r²SCAN+rVV10 predicts that the Al(111)–SnS2 monolayer interface (remark: the sheet didn't stay whole) has a unrelaxed work of separation of 6.586 J/m², a spacing of 1.638 Å, a work function of the contact of 4.122 eV and a change of vacuum level on adding the sheet of 1.867 eV. r²SCAN+rVV10 gives the TiN(110)–TiS3 monolayer interface (remark: the sheet didn't stay whole) a unrelaxed work of separation of 2.826 J/m², a spacing of 2.376 Å, a work function of the contact of 3.072 eV and a change of vacuum level on adding the sheet of 1.939 eV. r²SCAN+rVV10 gives the Ru(10-11)–MoSSe monolayer (S side down) interface a unrelaxed work of separation of 1.995 J/m², a spacing of 1.957 Å, a work function of the contact of 5.002 eV and a change of vacuum level on adding the sheet of -0.660 eV. r²SCAN+rVV10 gives the VN(100)–α-In2Se3 monolayer (tetrahedral In down) interface a unrelaxed work of separation of 0.425 J/m², a spacing of 3.103 Å, a work function of the contact of 3.797 eV and a change of vacuum level on adding the sheet of 1.585 eV. r²SCAN+rVV10 gives the W(111)–PtSe2 monolayer interface (remark: the sheet didn't stay whole) a unrelaxed work of separation of 3.753 J/m², a spacing of 1.71 Å, a work function of the contact of 4.221 eV and a change of vacuum level on adding the sheet of 0.917 eV. r²SCAN+rVV10 gives the Pt3Sn(111)–α-In2Se3 monolayer (tetrahedral In down) interface a unrelaxed work of separation of 0.496 J/m², a spacing of 2.978 Å, a work function of the contact of 5.142 eV and a change of vacuum level on adding the sheet of 0.948 eV. r²SCAN+rVV10 gives the WSi2(110)–WS2 monolayer interface a unrelaxed work of separation of 0.618 J/m², a spacing of 2.859 Å, a work function of the contact of 4.336 eV and a change of vacuum level on adding the sheet of 0.028 eV. r²SCAN+rVV10 gives the Sn(101)–SnS2 monolayer interface a unrelaxed work of separation of 0.477 J/m², a spacing of 2.615 Å, a work function of the contact of 4.344 eV and a change of vacuum level on adding the sheet of 0.791 eV. r²SCAN+rVV10 gives the Cr(100)–phosphorene monolayer interface (remark: the sheet didn't stay whole) a unrelaxed work of separation of 6.768 J/m², a spacing of 1.575 Å, a work function of the contact of 4.145 eV and a change of vacuum level on adding the sheet of 0.581 eV. r²SCAN+rVV10 predicts that the Pd(111)–BiOBr monolayer interface has a unrelaxed work of separation of 0.649 J/m², a spacing of 2.528 Å, a work function of the contact of 5.312 eV and a change of vacuum level on adding the sheet of -0.680 eV. r²SCAN+rVV10 predicts that the Rh(111)–SnSe monolayer interface has a unrelaxed work of separation of 1.830 J/m², a spacing of 2.317 Å, a work function of the contact of 5.225 eV and a change of vacuum level on adding the sheet of -1.221 eV. r²SCAN+rVV10 predicts that the Ag(111)–TiS3 monolayer interface has a unrelaxed work of separation of 0.769 J/m², a spacing of 2.697 Å, a work function of the contact of 4.545 eV and a change of vacuum level on adding the sheet of 0.376 eV. r²SCAN+rVV10 gives the RhTe2–α-In2Se3 monolayer (octahedral In down) interface a unrelaxed work of separation of 0.325 J/m², a spacing of 3.215 Å, a work function of the contact of 5.155 eV and a change of vacuum level on adding the sheet of -1.150 eV. r²SCAN+rVV10 gives the ZrSiSe–ZrS2 monolayer interface a unrelaxed work of separation of 0.262 J/m², a spacing of 3.303 Å, a work function of the contact of 4.905 eV and a change of vacuum level on adding the sheet of 0.428 eV. r²SCAN+rVV10 gives monolayer HfSe2 on In(001) a unrelaxed work of separation of 0.441 J/m², a spacing of 3.124 Å, a work function of the contact of 4.013 eV and a change of vacuum level on adding the sheet of 0.884 eV. r²SCAN+rVV10 gives the Pt(111)–ZrNCl monolayer interface a unrelaxed work of separation of 0.422 J/m², a spacing of 3.162 Å, a work function of the contact of 5.844 eV and a change of vacuum level on adding the sheet of -0.661 eV.